| formula | symmetry | method | result |
|---|---|---|---|
| tetragonal TiNb2Sn | No. 131 | DFT (r2SCAN) | site-projected magnetic moment of Ti 0.72 Bohr magnetons; site-projected magnetic moment of Nb 0.07 Bohr magnetons |
| La3Mg2Pd6 | Im-3m | DFT (r2SCAN) | site-projected magnetic moment of La 0.09 Bohr magnetons |
| tetragonal Sc2Ni9Sn | No. 123 | DFT (r2SCAN) | site-projected magnetic moment of Sc -0.07 Bohr magnetons |
| trigonal Rb2Np(PO4)2 | No. 147 | r2SCAN+U | site-projected magnetic moment of Np 2.63 Bohr magnetons |
| tetragonal Sr8Ca | No. 139 | DFT (r2SCAN) | site-projected magnetic moment of Ca 0.04 Bohr magnetons |
| La6CoBi2 | Amm2 | r2SCAN+rVV10 | site-projected magnetic moment of Co 1.15 Bohr magnetons |
| NiIrPt6 | I4/mmm | DFT (r2SCAN) | site-projected magnetic moment of Ni 1.13 Bohr magnetons; site-projected magnetic moment of Ir 0.37 Bohr magnetons |
| orthorhombic Fe4Ni5Zn | No. 47 | DFT (r2SCAN) | site-projected magnetic moment of Zn -0.04 Bohr magnetons |
| BaAuPuTe3 | Cmcm | r2SCAN+rVV10 | site-projected magnetic moment of Pu 4.97 Bohr magnetons |
| monoclinic Ca2CmTaO6 | No. 7 | DFT (r2SCAN) | μCm 6.35 Bohr magnetons |
| SrEu2UO6 | P21/c | DFT (r2SCAN) | site-projected magnetic moment of Eu 6.36 Bohr magnetons; site-projected magnetic moment of U 0.82 Bohr magnetons |
| cubic Sc3AgC | No. 221 | DFT (r2SCAN) | site-projected magnetic moment of Sc 0.16 Bohr magnetons; site-projected magnetic moment of Ag 0.15 Bohr magnetons |
| orthorhombic Y2MgFe2 | No. 65 | DFT (r2SCAN) | site-projected magnetic moment of Y -0.24 Bohr magnetons; site-projected magnetic moment of Mg -0.05 Bohr magnetons; site-projected magnetic moment of Fe 2.64 Bohr magnetons |
| monoclinic Na5PuO6 | No. 12 | r2SCAN+U | site-projected magnetic moment of Pu 1.27 Bohr magnetons |
| tetragonal PbAm2O2 | No. 139 | DFT (r2SCAN) | site-projected magnetic moment of Pb -0.27 Bohr magnetons; site-projected magnetic moment of Am 5.46 Bohr magnetons; site-projected magnetic moment of O -0.11 Bohr magnetons |
| monoclinic KLiCrCl6 | No. 5 | r2SCAN+U+rVV10 | site-projected magnetic moment of Cr 2.26 Bohr magnetons |
| Ba5CaMg3 | P63/mcm | DFT (r2SCAN) | site-projected magnetic moment of Ca 0.05 Bohr magnetons |
| orthorhombic FeNi2Zn | No. 47 | DFT (r2SCAN) | site-projected magnetic moment of Fe 3.07 Bohr magnetons; site-projected magnetic moment of Ni 0.60 Bohr magnetons; site-projected magnetic moment of Zn -0.03 Bohr magnetons |
| orthorhombic Mn14FeGa | No. 65 | DFT (r2SCAN) | site-projected magnetic moment of Fe 2.00 Bohr magnetons; site-projected magnetic moment of Ga -0.11 Bohr magnetons |
| tetragonal SrLaZn2 | No. 123 | DFT (r2SCAN) | site-projected magnetic moment of La 0.11 Bohr magnetons |
| rhombohedral Sr2PdPuO6 | No. 148 | r2SCAN+U | site-projected magnetic moment of Pd 0.10 Bohr magnetons; site-projected magnetic moment of Pu 3.43 Bohr magnetons |
| monoclinic EuNiGe | No. 14 | DFT (r2SCAN) | site-projected magnetic moment of Eu 6.72 Bohr magnetons; site-projected magnetic moment of Ni -0.04 Bohr magnetons |
| monoclinic NpV2O6 | No. 12 | r2SCAN+U | site-projected magnetic moment of Np 2.65 Bohr magnetons; site-projected magnetic moment of V 0.82 Bohr magnetons |
| Tl3Ac3US8 | R-3m | r2SCAN+rVV10 | site-projected magnetic moment of U 1.90 Bohr magnetons |
| V2Se3S | P-6m2 | r2SCAN+rVV10 | site-projected magnetic moment of S -0.08 Bohr magnetons |
| tetragonal FeRh4Zn2Si | No. 123 | DFT (r2SCAN) | site-projected magnetic moment of Fe 3.46 Bohr magnetons; site-projected magnetic moment of Rh 0.33 Bohr magnetons; site-projected magnetic moment of Si -0.03 Bohr magnetons |
| rhombohedral Li3Ce3HfSe8 | No. 166 | r2SCAN+rVV10 | site-projected magnetic moment of Ce 1.01 Bohr magnetons |
| RbCoFe2Cl8 | P-1 | r2SCAN+U+rVV10 | site-projected magnetic moment of Co -2.63 Bohr magnetons; site-projected magnetic moment of Fe 3.70 Bohr magnetons |
| FeCuZn | I4mm | DFT (r2SCAN) | site-projected magnetic moment of Fe 2.90 Bohr magnetons; site-projected magnetic moment of Zn -0.05 Bohr magnetons |
| tetragonal KSrNpO4 | No. 107 | DFT (r2SCAN) | site-projected magnetic moment of Np 1.72 Bohr magnetons |
| Ba2CrH6 | Fm-3m | DFT (r2SCAN) | site-projected magnetic moment of Cr 2.20 Bohr magnetons |
| tetragonal Ni9CuSn2 | No. 123 | DFT (r2SCAN) | site-projected magnetic moment of Cu 0.04 Bohr magnetons |